Crystal	Symmetry	Case	Method	Remark	Smallest-magnitude principal value of the ⁶⁹Ga hyperfine tensor [MHz]	Intermediate-magnitude principal value of the ⁶⁹Ga hyperfine tensor [MHz]	Principal value of A(⁶⁹Ga) with the greatest magnitude [MHz]
wurtzite GaN	P63mc	vacancy of Ga next to interstitial H, charge +1, spin 3/2, about Cs symmetry, nucleus: Ga with 4 N at 1.93 to 1.95 Å, 1.94 Å from the atom with the most spin	HSE06	a state with opposed spins is lower; the ground state is unsure; the isotropic part lacks core polarization	-32.6	-33.0	-33.5